Calculated properties

compound, space group, theory, result
Mn3V(PO4)4, Pm, r2SCAN+U shifted to the HSE06 gap, refractive index in the long-wavelength limit 1.92; optical dielectric constant 3.70; n(589 nm) 2.29; zero-frequency electronic birefringence Δn(0) 0.090; double refraction for 589 nm light 0.525; energy at which direct absorption first reaches 1 per micrometre 2.00 eV
rhombohedral ordered Mg0.25Cd0.75Cl2, #166, r2SCAN+rVV10 shifted to the HSE06 gap, refractive index in the long-wavelength limit 1.81; optical dielectric constant 3.28; n(589 nm) 1.84; zero-frequency electronic birefringence Δn(0) 0.040; double refraction for 589 nm light 0.043; reciprocal dispersive power 40
rhombohedral Na3(CO3)Cl, #167, r2SCAN shifted to the HSE06 gap, refractive index in the long-wavelength limit 1.53; optical dielectric constant 2.35; n(589 nm) 1.55; zero-frequency electronic birefringence Δn(0) 0.090; double refraction for 589 nm light 0.095; reciprocal dispersive power 60
D-type Ho2S3, -, r2SCAN shifted to the HSE06 gap, refractive index in the long-wavelength limit 2.45; optical dielectric constant 5.98; n(589 nm) 2.59; zero-frequency electronic birefringence Δn(0) 0.030; double refraction for 589 nm light 0.045; energy at which direct absorption first reaches 1 per micrometre 3.06 eV
monoclinic Cd3In2Br8, #12, r2SCAN+rVV10 shifted to the HSE06 gap, refractive index in the long-wavelength limit 2.06; optical dielectric constant 4.25; n(589 nm) 2.16; zero-frequency electronic birefringence Δn(0) 0.082; double refraction for 589 nm light 0.112; reciprocal dispersive power 13
cubic Rb2NaInCl6, #225, r2SCAN+rVV10 shifted to the HSE06 gap, refractive index in the long-wavelength limit 1.67; optical dielectric constant 2.80; n(589 nm) 1.70; reciprocal dispersive power 42; energy at which direct absorption first reaches 1 per micrometre 5.08 eV; calculated absorption threshold measured from the band-gap energy 0.44 eV
tetragonal CeYO2Br2, #99, r2SCAN+rVV10 shifted to the HSE06 gap, refractive index in the long-wavelength limit 1.91; optical dielectric constant 3.64; n(589 nm) 1.93; zero-frequency electronic birefringence Δn(0) 0.067; double refraction for 589 nm light 0.071; reciprocal dispersive power 52
orthorhombic CmVO3, #62, r2SCAN+U shifted to the HSE06 gap, refractive index in the long-wavelength limit 2.30; optical dielectric constant 5.30; n(589 nm) 2.46; zero-frequency electronic birefringence Δn(0) 0.059; double refraction for 589 nm light 0.145; energy at which direct absorption first reaches 1 per micrometre 2.22 eV
NH4LaCl4, I41/a, r2SCAN shifted to the HSE06 gap, refractive index in the long-wavelength limit 1.71; optical dielectric constant 2.94; n(589 nm) 1.74; zero-frequency electronic birefringence Δn(0) 0.005; double refraction for 589 nm light 0.007; reciprocal dispersive power 43
rhombohedral KSmSeS, #160, r2SCAN+rVV10 shifted to the HSE06 gap, refractive index in the long-wavelength limit 2.23; optical dielectric constant 4.99; n(589 nm) 2.37; zero-frequency electronic birefringence Δn(0) 0.125; double refraction for 589 nm light 0.169; reciprocal dispersive power 12
monoclinic NaBiGeS3, #11, r2SCAN+rVV10 shifted to the HSE06 gap, refractive index in the long-wavelength limit 2.90; optical dielectric constant 8.41; n(589 nm) 3.42; zero-frequency electronic birefringence Δn(0) 0.532; double refraction for 589 nm light 1.349; energy at which direct absorption first reaches 1 per micrometre 1.88 eV
monoclinic Tl3PrTm2Se6, #12, r2SCAN+rVV10 shifted to the HSE06 gap, refractive index in the long-wavelength limit 2.74; optical dielectric constant 7.51; n(589 nm) 3.00; zero-frequency electronic birefringence Δn(0) 0.083; double refraction for 589 nm light 0.106; energy at which direct absorption first reaches 1 per micrometre 2.78 eV
C14H10Cl2N2, P21/c, r2SCAN+rVV10 shifted to the HSE06 gap, refractive index in the long-wavelength limit 1.99; optical dielectric constant 3.96; n(589 nm) 2.17; zero-frequency electronic birefringence Δn(0) 0.525; double refraction for 589 nm light 0.725; reciprocal dispersive power 5.7
monoclinic CsLiZnCl4, #11, r2SCAN+rVV10 shifted to the HSE06 gap, refractive index in the long-wavelength limit 1.68; optical dielectric constant 2.82; n(589 nm) 1.70; zero-frequency electronic birefringence Δn(0) 0.020; double refraction for 589 nm light 0.021; reciprocal dispersive power 48
monoclinic BiS2, #4, r2SCAN shifted to the HSE06 gap+SOC, refractive index in the long-wavelength limit 3.67; optical dielectric constant 13.4; n(589 nm) 4.40; zero-frequency electronic birefringence Δn(0) 0.237; double refraction for 589 nm light 0.486; energy at which direct absorption first reaches 1 per micrometre 1.17 eV
Ba4Ga2O7, P21/c, r2SCAN shifted to the HSE06 gap, refractive index in the long-wavelength limit 1.87; optical dielectric constant 3.51; n(589 nm) 1.91; zero-frequency electronic birefringence Δn(0) 0.013; double refraction for 589 nm light 0.013; reciprocal dispersive power 38
monoclinic LaCrO4Br, #12, r2SCAN shifted to the HSE06 gap, refractive index in the long-wavelength limit 2.12; optical dielectric constant 4.49; n(589 nm) 2.27; zero-frequency electronic birefringence Δn(0) 0.190; double refraction for 589 nm light 0.211; energy at which direct absorption first reaches 1 per micrometre 2.69 eV
monoclinic BaS3O9, #4, r2SCAN shifted to the HSE06 gap, refractive index in the long-wavelength limit 1.60; optical dielectric constant 2.57; n(589 nm) 1.62; zero-frequency electronic birefringence Δn(0) 0.065; double refraction for 589 nm light 0.070; reciprocal dispersive power 53
CaAl2Se4, Cccm, r2SCAN+rVV10 shifted to the HSE06 gap, refractive index in the long-wavelength limit 2.34; optical dielectric constant 5.49; n(589 nm) 2.45; zero-frequency electronic birefringence Δn(0) 0.104; double refraction for 589 nm light 0.118; reciprocal dispersive power 18
monoclinic BaHgF4, #15, r2SCAN shifted to the HSE06 gap, refractive index in the long-wavelength limit 1.59; optical dielectric constant 2.53; n(589 nm) 1.61; zero-frequency electronic birefringence Δn(0) 0.042; double refraction for 589 nm light 0.045; reciprocal dispersive power 52
MgCoSnF6, P312, r2SCAN+U shifted to the HSE06 gap, refractive index in the long-wavelength limit 1.61; optical dielectric constant 2.61; n(589 nm) 1.64; zero-frequency electronic birefringence Δn(0) 0.004; double refraction for 589 nm light 0.005; reciprocal dispersive power 34
monoclinic Tl3TmBi2Se6, #12, r2SCAN+rVV10 shifted to the HSE06 gap, refractive index in the long-wavelength limit 3.47; optical dielectric constant 12.0; n(589 nm) 4.53; zero-frequency electronic birefringence Δn(0) 0.078; double refraction for 589 nm light 0.237; energy at which direct absorption first reaches 1 per micrometre 1.86 eV
tetragonal PbCd2F8, #121, r2SCAN shifted to the HSE06 gap, refractive index in the long-wavelength limit 1.64; optical dielectric constant 2.70; n(589 nm) 1.67; zero-frequency electronic birefringence Δn(0) 0.005; double refraction for 589 nm light 0.004; reciprocal dispersive power 29
orthorhombic Cs3Pb2Cl4F3, #44, r2SCAN shifted to the HSE06 gap+SOC, refractive index in the long-wavelength limit 1.77; optical dielectric constant 3.14; n(589 nm) 1.83; zero-frequency electronic birefringence Δn(0) 0.170; double refraction for 589 nm light 0.224; reciprocal dispersive power 15
orthorhombic BaYAuTe2Se, #63, r2SCAN+rVV10 shifted to the HSE06 gap, refractive index in the long-wavelength limit 2.89; optical dielectric constant 8.38; n(589 nm) 3.37; zero-frequency electronic birefringence Δn(0) 0.028; double refraction for 589 nm light 0.171; energy at which direct absorption first reaches 1 per micrometre 1.97 eV
orthorhombic MnAlSi, #62, r2SCAN shifted to the HSE06 gap, refractive index in the long-wavelength limit 3.90; optical dielectric constant 15.2; n(589 nm) 4.39; zero-frequency electronic birefringence Δn(0) 0.140; double refraction for 589 nm light 0.253; energy at which direct absorption first reaches 1 per micrometre 2.43 eV
tetragonal LiBe2AlSe4, #121, r2SCAN shifted to the HSE06 gap, refractive index in the long-wavelength limit 2.29; optical dielectric constant 5.23; n(589 nm) 2.37; zero-frequency electronic birefringence Δn(0) 0.015; double refraction for 589 nm light 0.019; reciprocal dispersive power 21
tetragonal Cs2IrBrCl5, #107, r2SCAN+rVV10 shifted to the HSE06 gap, refractive index in the long-wavelength limit 2.10; optical dielectric constant 4.39; n(589 nm) 1.97; zero-frequency electronic birefringence Δn(0) 0.207; double refraction for 589 nm light 0.337; energy at which direct absorption first reaches 1 per micrometre 1.38 eV
Li3Tb2DyS6, C2/m, r2SCAN shifted to the HSE06 gap, refractive index in the long-wavelength limit 2.33; optical dielectric constant 5.43; n(589 nm) 2.45; zero-frequency electronic birefringence Δn(0) 0.097; double refraction for 589 nm light 0.119; reciprocal dispersive power 15
ZnInAlSe4, I-4, r2SCAN+rVV10 shifted to the HSE06 gap, refractive index in the long-wavelength limit 2.50; optical dielectric constant 6.25; n(589 nm) 2.69; zero-frequency electronic birefringence Δn(0) 0.000; double refraction for 589 nm light 0.013; energy at which direct absorption first reaches 1 per micrometre 2.41 eV
tetragonal Rb2VCl5F, #107, r2SCAN+U+rVV10 shifted to the HSE06 gap, refractive index in the long-wavelength limit 1.81; optical dielectric constant 3.27; n(589 nm) 1.88; zero-frequency electronic birefringence Δn(0) 0.018; double refraction for 589 nm light 0.043; energy at which direct absorption first reaches 1 per micrometre 2.99 eV
CsCrH4, C2/m, r2SCAN shifted to the HSE06 gap, refractive index in the long-wavelength limit 1.91; optical dielectric constant 3.66; n(589 nm) 2.03; zero-frequency electronic birefringence Δn(0) 0.332; double refraction for 589 nm light 0.471; reciprocal dispersive power 6.4